Computed values

According to r²SCAN, Cu substituting for Nb in A15 Nb3Pt (space group Pm-3n) (1 in 24) has a lattice constant a of 5.155 Å, a mean distance from the doped site to its 14 nearest neighbours of 2.974 Å and a change in volume per atom of -0.944 %. At the r²SCAN level, the Sn_Si defect (next to 3 Pd, 1 Si and 5 Ti) in Ti2PdSi2 (space group C2/m, no. 12) (1 in every 12 substituted) shows a lattice constant a of 9.891 Å, a lattice constant b of 3.879 Å, a lattice constant c of 9.080 Å, a mean distance from the doped site to its 9 nearest neighbours of 2.705 Å and a change in volume per atom of 2.662 %. In experiments on SrRuO3 (orthorhombic, Pnma), the density is 6.484 g/cm³. According to r²SCAN, SrRuO3 (space group Imma) has a lattice constant a of 5.535 Å, a lattice constant b of 7.826 Å, a lattice constant c of 5.630 Å, a density of 6.447 g/cm³, a mean distance to the nearest neighbour of 2.088 Å and a mean distance from Sr to its 5 nearest neighbours of 2.568 Å. At the r²SCAN level, Cu2NiSiO5 (space group C2/m) shows a lattice constant a of 9.318 Å, a lattice constant b of 6.230 Å, a lattice constant c of 7.925 Å, a density of 4.838 g/cm³, a mean distance to the nearest neighbour of 1.761 Å and a β of the conventional cell of 118.7 °.